LAK on r2SCAN geometries gives an O atom (bonded to 3 In and 1 Zn; 3.02 Å from the defect) at an O vacancy holding two H (charge 0; as two H on metals; the missing O was bonded to 2 In and 2 Zn; nearest metals Zn at 1.9 Å, In at 2.2 Å, Zn at 2.5 Å, In at 2.5 Å and Zn at 3.0 Å) in amorphous In-Ga-Zn oxide (In:Ga:Zn = 3:1:1) (remark: such values missed their lab check; a learned potential made the glass) a ¹⁷O C_Q of -2.10 MHz. r2SCAN gives an O atom (bonded to 5 Zn; 3.06 Å from the defect) at interstitial H (charge -1; as a hydroxyl; nearest metals Zn at 2.5 Å, Ga at 2.7 Å, Zn at 2.7 Å, In at 2.8 Å and Zn at 2.8 Å) in amorphous InGaZnO₄ (a-InGaZnO₄) (remark: such values missed their lab check; a learned potential made the glass; metals trap two of the electrons, and in HSE06 such forms are almost never as stable as charge +1; includes a lasting rearrangement of the glass) a ¹⁷O C_Q of 1.74 MHz and an asymmetry parameter η of the electric field gradient tensor of 0.47. r2SCAN gives an O atom (bonded to 1 In and 3 Zn; to 1 In and 2 Zn without the defect; 3.61 Å from the defect) at interstitial H (charge -1; as a hydroxyl; nearest metals Zn at 2.4 Å, Zn at 2.5 Å, In at 2.6 Å, Zn at 2.7 Å and In at 2.9 Å) in amorphous In-Zn oxide (In:Zn = 1:5) (remark: such values missed their lab check; a learned potential made the glass; it may ionize in a larger cell; metals trap two of the electrons, and in HSE06 such forms are almost never as stable as charge +1) a ¹⁷O C_Q of 4.14 MHz and an asymmetry parameter η of the electric field gradient tensor of 0.26. HSE06 on r2SCAN geometries predicts that an O atom (bonded to 3 In and 1 Zn; 3.44 Å from the defect) at interstitial H (charge +1; as a hydroxyl; nearest metals Zn at 2.4 Å, Zn at 2.6 Å, Zn at 2.9 Å, In at 2.9 Å and In at 3.4 Å) in In-Ga-Zn oxide (amorphous, 1:1:2 metal atomic ratio) (remark: such values missed their lab check; a learned potential made the glass) has a ¹⁷O C_Q of 1.60 MHz.